| compound | case | functional | remark | result |
|---|---|---|---|---|
| (2×1)-reconstructed Si(100) surface with each dimer atom capped by a single H | band of the Si-H stretch of SiH bonded to three Si (one mode per cell) at the reacting site before the step Si-H* + SiMe3(NMe2) → Si-SiMe3* + HNMe2, lateral cell size 1.2 nm² | r2SCAN+rVV10 | - | harmonic frequency ω 2156 cm-1; anharmonic wavenumber estimated from a Morse potential 2075 cm-1; harmonic freq. (deuterated, H → D) 1551 cm-1 |
| OH-terminated α-cristobalite SiO$_2$(101) with 4.9 single Si-OH groups per nm² | band of the O-H stretch of weakly hydrogen-bonded OH bonded to Si (the lower in wavenumber of 2 such; one mode per cell) at the reacting site after the step Hf-O-H* + HfCl4 → Hf-O-HfCl3* + HCl (earlier: HfCl4 binds at O-H and loses Cl as HCl, then H2O replaces the grafted group's Cl with OH, releasing HCl (three times)), lateral cell size 1.6 nm² | r2SCAN+rVV10 | such values missed their lab check in r2SCAN+rVV10; the product may have lower forms | harmonic frequency ω 3641 cm-1; harmonic freq. (deuterated, H → D) 2652 cm-1 |
| (0001) face of beta-Si$_3$N$_4$ carrying 6.0 NH$_2$ sites and 6.0 NH sites per nm² | gain peak (mostly the N-H stretch of hydrogen-bonded NH bonded to two Si; the higher in wavenumber of 2 such) in the infrared difference spectrum (after less before, reacting groups only, field normal to the surface, 20 cm-1 line width) of the step N-H* + Si(nPr)Cl3 → N-Si(nPr)Cl2* + HCl, lateral cell size 1.5 nm² | r2SCAN+rVV10 | such values missed their lab check in r2SCAN+rVV10; the product may have lower forms | harmonic frequency ω 3309 cm-1 |
| aminated monoclinic HfO2(001), with 3.8 bridging NH2 and 3.8 bridging OH per nm² | band of the bend of OH bonded to two Hf (the lower in wavenumber of 2 such; 4 modes per cell), lateral cell size 1.1 nm² | DFT-PBEsol | such values missed their lab check in r2SCAN+rVV10 | intensity-weighted average harmonic wavenumber 887 cm-1 |